When a surface Si atom (bonded to 3 O, and to Cl of the adsorbate; 1.5 Å below the adsorbate-free surface's top heavy atom) beside reacted Si(nPr)Cl3 (split into C3H7Cl2Si (on O) and Cl (on Si)) on surface of dried amorphous SiO<sub>2</sub>, with exposed Si atoms under strain and 1.4 free OH per square nanometre (surface coverage 0.69 nm⁻²) is calculated with HSE06 ΔSCF on r2SCAN+rVV10 geometries (remark: its lab check passed, but had no case like this; one small patch, and a learned potential made the glass; the surface is metastable, as it has a lower form; other products may be lower), the Si 2p3/2 binding energy (referenced to the vacuum level of the adsorbate-free surface, calibrated to one measured line) is 109.23 eV and the binding energy offset of the silicon 2p3/2 photoemission peak from the substrate's own peak is 0.38 eV.

When a surface Si atom (bonded to 3 Si, and to N of the adsorbate; 0.3 Å below the adsorbate-free surface's top heavy atom) beside intact adsorbed trisilylamine on bare Si(100) slab with p(2×2) dimer buckling (surface coverage 0.85 nm⁻²) is calculated with HSE06 ΔSCF on r2SCAN+rVV10 geometries (remark: its lab check passed, but had no case like this; at best metastable, as a reacted form is lower), the Si 2p3/2 binding energy (referenced to the vacuum level of the adsorbate-free surface, calibrated to one measured line) is 105.18 eV and the binding energy offset of the silicon 2p3/2 photoemission peak from the substrate's own peak is 0.88 eV.